DFT results

With r2SCAN, we obtain for MgNNi₂Rh (P4/mmm) an absorptive part of the interband relative permittivity at 0.5 eV of 29, an absorptive part of the interband relative permittivity at 0.75 eV of 40, an absorptive part of the interband relative permittivity at 1 eV of 23, an absorptive part of the interband relative permittivity at 1.25 eV of 20, an absorptive part of the interband relative permittivity at 1.5 eV of 15 and an absorptive part of the interband relative permittivity at 2 eV of 12. Calculations on Cu₂Mg₂Y (I4/mmm) with r2SCAN yield an absorptive part of the interband relative permittivity at 3 eV of 6.7 and an absorptive part of the interband relative permittivity at 5 eV of 4.7.